| compound | case | method | remark | result |
|---|---|---|---|---|
| amorphous SiO2 with 4.1 OH per nm² | reaction O-H* + Si(nPr)Cl3 → O-SiCl3* + C3H8 (first ligand exchange), 1.45 nm² cell | transition-state theory on ωB97M-V//r2SCAN+rVV10 | r2SCAN+rVV10 missed its lab check on barriers; one patch of a glass that a learned potential made | common logarithm of the rate constant in s⁻¹ for the adsorbed reactant to cross the barrier at 300 °C -7.0; common logarithm of the rate constant in s⁻¹ for the adsorbed reactant to cross the barrier at 400 °C -4.2 |
| Si(001) 2×1 surface without co-adsorbates | reaction SiH3* → SiH2* + H* (decomposition of an adsorbed fragment; the group's H moves to a surface Si atom that is three or more bonds from its site, and its Si atom bonds to a surface Si atom that is two bonds from its site) at the two atoms of one dimer (Si-SiH3 and Si-H), 2.36 nm² slab cell | transition-state theory on r2SCAN+rVV10 | this method missed its lab check on barriers; a bare dimer is flat rather than buckled in some state; a spin crossing wasn't calculated | base-10 logarithm of the barrier-crossing rate constant in s⁻¹ at 400 °C 6.1; base-10 logarithm of the barrier-crossing rate constant in s⁻¹ at 600 °C 7.5; base-10 logarithm of the barrier-crossing rate constant in s⁻¹ at 800 °C 8.5; base-10 logarithm of the barrier-crossing rate constant in s⁻¹ at 1000 °C 9.1 |
| (2×1) phase of H-covered Ge(001) | reaction H* + H* → H2(g) (recombinative desorption) at the two atoms of one dimer (Ge-H and Si-H), 2.56 nm² slab cell | transition-state theory on rev-vdW-DF2//r2SCAN+rVV10 | r2SCAN+rVV10 missed its lab check on barriers; a higher saddle may lie on the way; other bonds change too; the surface rearranged as it relaxed | base-10 logarithm of the barrier-crossing rate constant in s⁻¹ at 300 °C -3.1; base-10 logarithm of the barrier-crossing rate constant in s⁻¹ at 400 °C -0.6; base-10 logarithm of the barrier-crossing rate constant in s⁻¹ at 500 °C 1.2 |